crystal; space group; case; theory; remark; result
Sc2Hf2O5Se2; I4/mmm; -; MACE-MPA-0 (machine-learned potential); -; K_0 132 GPa
tetragonal Zr-Ga-Al compound ZrGaAl; P4/nmm; -; DFT (PBEsol); -; formation energy per atom -0.55 eV per atom
monoclinic ZnC2N2S2; C2/m; -; r2SCAN+rVV10; doubtful; hole conductivity effective mass (directional harmonic mean) 0.995 m_0
La2TaVO8; I-4m2; -; DFT (PBEsol); -; volume 15.6 Å³/atom
cubic Mg-Ti-Ir-Ga compound MgTiIrGa; F-43m; -; HSE06 hybrid DFT; -; "lattice parameter a 6.190 angstrom; ρ 9.357 g cm⁻³; average nearest-neighbour interatomic distance 2.680 angstrom; shortest Ti–neighbor distance in the first coordination shell 2.680 angstrom; maximum distance from Ti to its first-shell neighbors 2.680 angstrom"
CuSi2; Fm-3m; -; r2SCAN meta-GGA; -; "ρ 4.501 g cm⁻³; average nearest-neighbour interatomic distance 2.430 angstrom; lattice parameter a 5.611 angstrom; avg. NN distance at the Cu site (8 neighbors) 2.430 angstrom"
InAl4P3As2; Imm2; -1.2% biaxial strain in the (001) plane; HSE06 hybrid DFT; -; "calculated E_g (direct) 2.271 eV; E(ε) − E(0) 2.515 meV/atom; average in-plane stress (tensile positive) -1.517 GPa"
IrGaO4; I41md; -; DFT (PBEsol); -; calculated band gap E_g 0.00 eV
tetragonal Sr-Au compound Sr2Au; I4/mcm; -; PET-MAD-S 1.6 (machine-learned potential); -; "G_VRH 10.24 GPa; Hill Young's modulus E_H 27.12 GPa; C11 50.95 GPa; C12 19.75 GPa; C13 12.45 GPa; C33 43.37 GPa"
orthorhombic Be2TeO; Cmmm; -; evGW0@r2SCAN; -; calculated band gap E_g 1.44 eV
tetragonal copper indium gallium selenide (Cu2InGaSe4); I-4; [110] axis strained uniaxially by -1%; DFT (PBEsol); -; lowest optical phonon frequency at Γ (imaginary shown as negative) 58.70 cm-1
CaMg; Pm-3m; -; HSE06 hybrid DFT; -; calculated band gap E_g 0.00 eV
tetragonal Ag2CdGeS4; I-42m; -; PET-MAD-S 1.6+D3(BJ) (machine-learned potential); without LO-TO splitting; maximum zone-center phonon frequency (no LO-TO splitting) 367 cm-1
trigonal Cd2Hg4STe5; P3m1; [1-100] axis strained uniaxially by +0.5%; Stillinger-Weber (force field); without LO-TO splitting; maximum zone-center phonon frequency (no LO-TO splitting) 309 cm-1
orthorhombic indium gallium aluminum phosphide (InGaAl2P4); Amm2; -; PET-OMAD-S (machine-learned potential); without LO-TO splitting; maximum zone-center phonon frequency (no LO-TO splitting) 427 cm-1
Mn3PtN antiperovskite; -; -; DFT (PBEsol); not the ground state; lowest optical phonon frequency at Γ (imaginary shown as negative) 144.2 cm-1
orthorhombic Ta2SiGe; Amm2; -; PET-OMAD-S (machine-learned potential); -; formation energy per atom -0.32 eV per atom
Nb5CN4; P-6m2; -; MACE-MPA-0 (machine-learned potential); -; lowest optical phonon frequency at Γ (imaginary shown as negative) 80.04 cm-1
SnGe7Si4; P3m1; -; mBEEF; doubtful: the cell isn't fully relaxed; formation energy per atom 0.08 eV per atom
tetragonal potassium beryllium arsenide (KBe4As3); P4/mmm; -; r2SCAN meta-GGA; -; "lattice parameter a 3.767 angstrom; lattice constant c 9.828 angstrom; ρ 3.571 g cm⁻³; average nearest-neighbour interatomic distance 2.420 angstrom"
trigonal lanthanum silver zinc arsenide (LaAgZnAs2); P3m1; cell parameters taken from LaAgZnP2; r2SCAN meta-GGA; -; "average nearest-neighbour interatomic distance 2.632 angstrom; avg. NN distance at the As site (4 neighbors) 2.568 angstrom"
trigonal Mo4STe7; P3m1; -3% [0001] uniaxial strain, lateral dimensions fixed; rVV10; -; lowest optical phonon frequency at Γ (imaginary shown as negative) 18.57 cm-1
tetragonal Ni-Zn compound Ni3Zn; P4/mmm; -; HSE06 hybrid DFT; -; magnetic moment per atom 0.45 μB/atom
orthorhombic Sc-Li-Cd-Ga compound Sc6Li2CdGa3; Immm; -; r2SCAN+rVV10; doubtful: it includes the strain energy of another functional's geometry; formation energy per atom -0.44 eV per atom
monoclinic Sn2TeSe4S2; C2; -; r2SCAN+D3(BJ); -; electron band mass 0.48 m_0
rhombohedral manganese cobalt fluoride (MnCoF6); R-3; -; DFT (PBEsol); not the ground state; formation energy per atom -2.11 eV per atom
hexagonal Mo-Cu-Al compound MoCu2Al; P63/mmc; -; HSE06 hybrid DFT; -; calculated band gap E_g 0.00 eV
tetragonal Mg-La-Cu compound Mg2LaCu2; I4/mmm; -; DFT (PBEsol); -; intrinsic resistivity at 300 K 16.6 μΩ-cm
cubic magnesium titanium oxide (Mg6TiO8); Fm-3m; [001] axis strained uniaxially by +0.75%; r2SCAN+rVV10; -; "E(ε) − E(0) 0.310 meV/atom; applied uniaxial stress (σ > 0 for tension) 1.642 GPa"
SrVF6; R-3m; +2% biaxial strain in the (11-20) plane; SevenNet-l3i5+D3(BJ) (machine-learned potential); -; volume 13.3 Å³/atom
monoclinic MgCu2SnTeSe3; Cm; -; HSE06 hybrid DFT; -; calculated E_g (direct) 0.867 eV
trigonal calcium aluminum carbide (CaAl2C2); P-3m1; -; r2SCAN meta-GGA; -; electron band mass 0.39 m_0